Calculated properties

* B11 TiAu (space group P4/nmm): r²SCAN+SOC E_f -0.5 eV per atom
* Ag1 Cu2 (space group P-3m1), Au_Ag, sublattice concentration 1/9: SG4 (remark: doubtful: it includes the strain energy of another functional's geometry) substitution energy -0.3 eV
* Ag3 Co5 (space group P1): DFT-PBEsol unit cell dimension a 2.628 Å, b lattice parameter 4.596 Å, lattice parameter c 8.930 Å
* Co1 Nb4 Ta4 (space group I4/mmm): PET-OMat-S (machine-learned potential) elastic stiffness coefficient c44 33.41 GPa, highest Γ-point phonon frequency of the simulation cell 213.6 cm-1, alloy formation enthalpy from the I4/mmm parent compounds Ta₈Co and Nb₈Co 21.55 meV per atom, Poisson's ratio (Hill) 0.405, v_L (polycrystal) 4.381 km/s, v_t (polycrystal) 1.754 km/s
* Cu1 Ni4 Zr1 (space group F-43m), neutral Ni_Cu, cell size N_atoms = 24: DFT-PBEsol DOS near E_F (about ±0.4 eV) 0.870 states/eV per atom
* Al1 Sc2 Si2 (space group P4/mbm): SevenNet-0 (machine-learned potential) volume 17 Å³ per atom
* ordered Mg₀.₄Cd₀.₆S(1 0 0) slab (space group Imm2), film thickness 8.1 Å: DFT (LDA) (remark: doubtful: it includes the strain energy of another functional's geometry) γ_surf 0.6 J/m2
* Al6 As4 P1 Sb1 (space group Pm), Se_Sb, sublattice concentration 1/4: DFT (r2SCAN) (remark: doubtful) substitution energy -0.6 eV
* F2 Mn1 O1(0 1 0) slab (space group P2₁/c), film thickness 9.8 Å: DFT (r2SCAN) γ_surf 0.4 J/m2
* EuBi2O4Br (space group P4/mmm), Y substituting for Eu, 1 in 4: DFT (r2SCAN) substitution energy -1.7 eV
* Cl4 F4 Ge2 Sn1 (space group C2/m): r²SCAN+rVV10 theoretical electronic band gap 2.6 eV
* Sr2PdGa10 (space group I4/mmm), (101) surface, 8.6 Å film: DFT (r2SCAN) γ_surf 0.9 J/m2